Within a dielectric-dependent hybrid+SOC, La0.5Bi0.5ScO3/BiInO3 on La0.5Bi0.5ScO3(001) (remark: this method failed a lab check: barrier for electrons) is found to have a conduction band lineup (BiInO3 measured from La0.5Bi0.5ScO3) of -0.219 eV.
Within r2SCAN+rVV10 with HSE06 band edges, the GaAs(100)/LaYO3(100) interface is found to have a valence band lineup (GaAs measured from LaYO3) of 3.05 eV and a conduction band lineup (GaAs measured from LaYO3) of -2.00 eV.
I-42d CuInS2(101) on I-42d ZnSnP2(101), fit 2 was studied in r2SCAN+rVV10 (remark: this method missed its lab check), where its valence band lineup (CuInS2 measured from ZnSnP2) equals -0.06 eV and its conduction band lineup (CuInS2 measured from ZnSnP2) equals -1.00 eV.
Within HSE06+SOC, GaP0.1875Sb0.8125/CdS0.4375Se0.5625 on CdS0.4375Se0.5625(110) (remark: this method failed a lab check: barrier for electrons) is found to have a conduction band lineup (CdS0.4375Se0.5625 measured from GaP0.1875Sb0.8125) of -0.590 eV.
the OsSb2(010)/InP(110) interface was studied in r2SCAN+rVV10 with HSE06 band edges, where its valence band lineup (OsSb2 measured from InP) equals 0.14 eV and its conduction band lineup (OsSb2 measured from InP) equals -0.36 eV.
Within r2SCAN with HSE06 band edges, a PtSi/InAs(001) stack (remark: this method failed a lab check: a barrier's change between two contacts on one III–V crystal; this method failed a lab check: a barrier's change between two nitrides or other such compounds on Si or Ge) is found to have an n-type barrier height of -0.38 eV and a p-type barrier height of 0.63 eV.
Os(0001) on ZrO2(101) (tetragonal zirconia structure) was studied in r2SCAN+rVV10 (remark: this method failed a lab check: a work of adhesion's change between two substrates), where its interfacial cleavage energy equals 1.54 J m⁻², its adhesion work (no more than twice the surface energy of the metal) equals 1.54 J m⁻² and its Young–Dupré contact angle equals 125 deg.
Within r2SCAN with HSE06 band edges, a Sr5Si3/Si(001) stack, with Te segregation (remark: this method failed its lab check) is found to have an n-type barrier height of 0.36 eV and a p-type barrier height of 0.76 eV.
Within r2SCAN+rVV10, CaAgAs(10-10) covered by PrN(100) is found to have a work of separation (WoS) of 1.26 J m⁻², a closest atomic contact across the interface of 2.20 Å and an interface dipole of -1.41 eV.
Within r2SCAN+rVV10 with HSE06 band edges, 1L-phosphorene/W(111) (remark: the sheet didn't stay whole; this method failed a lab check: a barrier's change between two contacts, against spectra) is found to have an n-type barrier height of 0.844 eV and a p-type barrier height of 0.673 eV.
a MgAl2Se4/WS2 van der Waals heterostructure was studied in r2SCAN+rVV10 with HSE06 band edges, where its conduction band lineup (MgAl2Se4 measured from WS2) equals 0.533 eV.
Within r2SCAN+rVV10, P63/mmc WS2(0001) on P-3m1 BaMg2As2(10-11) is found to have a work of separation (WoS) of 0.41 J m⁻², a closest atomic contact across the interface of 2.77 Å and an interface dipole of 0.42 eV.
the CuAlSe2(110)/AlP(110) interface was studied in r2SCAN+rVV10 with HSE06 band edges (remark: this method missed its lab check), where its conduction band lineup (CuAlSe2 measured from AlP) equals 0.36 eV.
1L-GaSe/AuIn2(111) was studied in r2SCAN+rVV10 with HSE06 band edges (remark: this method failed a lab check: a barrier's change between two contacts, against spectra), where its n-type barrier height equals 0.762 eV and its p-type barrier height equals 2.226 eV.
Within DFT-HSE06, B_Si substitutional impurity at the NiSi2(110)∥Si(110) interface (1.59×10¹⁴ cm⁻²) (remark: a nearly equal site gives another shift; an idealized interface; the same calculation in r2SCAN failed its lab check) is found to have an energy on the substitutional site in the interior of Si relative to the main interface site of 0.82 eV, a solute energy relative to the main interface site (Si site, third atomic layer on the Si side) of 0.25 eV, a ΔE (substituting for Si in Si atomic layer 2, relative to the main interface site) of 0.00 eV, an energy difference ΔE for Si-site substitution in the first Si atomic layer, measured from the main interface site of -0.01 eV and an energy for Si-site substitution in the NiSi2 interior with respect to the main interfacial site of 1.19 eV.
Within r2SCAN+rVV10, the Ag(111)–MgWO4(010) (wolframite structure) interface is found to have an interface spacing of 2.60 Å.
Fm-3m LaMg3(111) on C2/c Lu2SiO5(11-1) was studied in r2SCAN+rVV10 with HSE06 band edges (remark: this method failed a lab check: a barrier's change between two metals on one substrate), where its n-type barrier height equals 1.16 eV and its p-type barrier height equals 5.36 eV.
Within r2SCAN+rVV10, 1L-ZrS3/NbN(100) (remark: the sheet didn't stay whole) is found to have a W_ad (unrelaxed) of 2.478 J m⁻², an interface distance d of 2.613 Å, a WF of the contact of 3.208 eV and a shift of the vacuum level caused by the 2D overlayer of 1.909 eV.
Within r2SCAN+rVV10, ZnF2(101) covered by Bi2O3(010) is found to have a work of separation (WoS) of 0.71 J m⁻², a closest atomic contact across the interface of 1.89 Å and an interface dipole of -1.09 eV.
Within DFT-r2SCAN, SiO2/Si(001) interface with As substituted for Si, modeled with a dimer (1.69×10¹⁴ cm⁻²) (remark: energies inside the oxide are probably several eV too high; an idealized interface; this method failed its lab check) is found to have an energy for O-site substitution in the SiO2 interior with respect to the main interfacial site of 1.35 eV.
Within r2SCAN+rVV10, Fm-3m TbN(100) on P3121 AlAsO4(01-12) is found to have a closest atomic contact across the interface of 1.87 Å.
Within r2SCAN+rVV10, RuO2(100) covered by SrPd2(110) is found to have a work of separation (WoS) of 2.54 J m⁻², a closest atomic contact across the interface of 2.08 Å and a contact potential difference Φ(SrPd2) − Φ(RuO2) of -2.95 eV.
Within r2SCAN+rVV10, Pd(001) on BaO-ended BaTiO3(001) (cubic perovskite structure) (remark: the interface didn't stay intact; this method failed a lab check: a work of adhesion's change between two substrates) is found to have an interfacial cleavage energy of 0.92 J m⁻², an adhesion work (no more than twice the surface energy of the metal) of 0.92 J m⁻² and a Young–Dupré contact angle of 124 deg.
Ti5Si3(10-10) deposited on trigonal SiO2(10-10) was studied in r2SCAN+rVV10 with HSE06 band edges (remark: this method failed a lab check: a barrier's change between two metals on one substrate), where its n-type barrier height equals 2.85 eV and its p-type barrier height equals 5.01 eV.